DFT results

[GGA-PBEsol] bare Ru(0001), band of the symmetric C-H stretch of CH3 bonded to Si (one mode per cell) at the reacting site after the step SiMe3* → SiMe2* + Me* (earlier: SiMe3(NMe2) dissociates at its bond to NMe2), 1.0 nm² cell (remark: such values missed their lab check in r2SCAN+rVV10; the product may have lower forms): harmonic wavenumber = 2942 cm^-1
[rev-vdW-DF2] a-InGaZnO4 surface at a coverage of 6.9 OH/nm², band of the In-O stretch of OH bonded to Al and In (mixed with the skeletal bend at Al bonded to two C and two O; one mode per cell) at the reacting site after the step O-H* + AlMe3 → O-AlMe2* + CH4, computational cell 1.2 nm² in area (remark: such values missed their lab check in r2SCAN+rVV10; one small patch, and a learned potential made the glass; the product may have lower forms): harmonic wavenumber = 348 cm^-1
[r2SCAN+rVV10] Q³ α-cristobalite SiO2(101) surface (4.9 SiOH nm⁻²), band of the antisymmetric C-H stretch of CH3 bonded to N (the higher in wavenumber of 2 such; 6 modes per cell) at the reacting site after the step Ge-O-H* + Hf(NMe2)4 → Ge-O-Hf(NMe2)3* + HNMe2 (earlier: GeCl4 binds at O-H and loses Cl as HCl, then H2O replaces the grafted group's Cl with OH, releasing HCl (three times)), computational cell 1.6 nm² in area (remark: such values missed their lab check in r2SCAN+rVV10; the product may have lower forms): intensity-weighted band centre (harmonic) = 3063 cm^-1, 0→1 transition wavenumber (Morse oscillator estimate) = 2932 cm^-1, harmonic wavenumber with deuterium substituted for hydrogen = 2266 cm^-1
[GGA-PBEsol] β-Si3N4(0001) with NH2 and NH coverages of 6.0 and 6.0 nm⁻², band of the N-H stretch of hydrogen-bonded NH2 bonded to Hf and Si (one mode per cell) at the reacting site before the step N-HfCl3* + N2H4 → N-HfCl2(NHNH2)* + HCl (earlier: HfCl4 binds at N-H and loses Cl as HCl), computational cell 1.5 nm² in area (remark: such values missed their lab check in r2SCAN+rVV10): harmonic wavenumber = 3163 cm^-1
[r2SCAN+rVV10] Si(100)-(2×1):H with one H bonded to each Si of every dimer, band of the Si-H stretch of SiH bonded to three Si (the higher in wavenumber of 2 such; 2 modes per cell) at the reacting site after the step Si-H* + Mo(NtBu)2(NMe2)2 → Si-Mo(NtBu)2(NMe2)* + HNMe2, computational cell 1.2 nm² in area (remark: the product may have lower forms): intensity-weighted band centre (harmonic) = 2187 cm^-1, 0→1 transition wavenumber (Morse oscillator estimate) = 2111 cm^-1, harmonic wavenumber with deuterium substituted for hydrogen = 1573 cm^-1
[r2SCAN+rVV10] hydroxylated m-ZrO2(001) with 7.5 bridging OH/nm², band of the umbrella of CH3 bonded to Si (3 modes per cell) at the reacting site after the step O-H* + SiMe3(NMe2) → O-SiMe3* + HNMe2, computational cell 1.1 nm² in area (remark: such values missed their lab check in r2SCAN+rVV10; the product may have lower forms): intensity-weighted band centre (harmonic) = 1255 cm^-1, harmonic wavenumber with deuterium substituted for hydrogen = 1001 cm^-1
[GGA-PBEsol] 2H-WS2 (P63/mmc), N on S's site, 2H polytype, at the measured lattice, charge -1, C3v symmetry, local vibrational mode: the 3rd highest of 3, mostly of atoms other than the defect's N, in a phonon gap (remark: its lab check passed, but had no case like this): harmonic wavenumber = 199 cm^-1
[r2SCAN+rVV10] bare (111)-oriented Rh, band of the symmetric C-H stretch of CH3 bonded to Al and Rh (one mode per cell) at the reacting site after the step AlMe3 → AlMe2* + Me*, computational cell 1.0 nm² in area (remark: such values missed their lab check in r2SCAN+rVV10; the product may have lower forms): harmonic wavenumber = 2943 cm^-1, 0→1 transition wavenumber (Morse oscillator estimate) = 2811 cm^-1, harmonic wavenumber with deuterium substituted for hydrogen = 2111 cm^-1